CuIr3 [Pm-3m] by DFT (r2SCAN) (remark: doubtful: it includes the strain energy of another functional's geometry) => ΔE_mix vs. Fm-3m Ir and Fm-3m Cu 220.6 meV atom⁻¹